DFT results

Br2 Cl9 Sb1 (P-1), (-111) facet; r2SCAN+rVV10; ionisation energy: 7.65 eV